r²SCAN run on amorphous InGaZnO4, O atom (bonded to 1 In, 1 Ga and 2 Zn; 2.80 Å from the defect) at an O vacancy holding two H (charge +2; as one H on metal and a hydroxyl; the missing O was bonded to 2 In, 1 Ga and 1 Zn; nearest metals In at 2.0 Å, Zn at 2.1 Å, Ga at 2.3 Å, In at 2.8 Å and Zn at 3.2 Å) (remark: such values missed their lab check; a learned potential made the glass; the sign means little, as η is near 1) finished: ¹⁷O C_Q = 2.26 MHz, EFG asymmetry parameter η = 0.98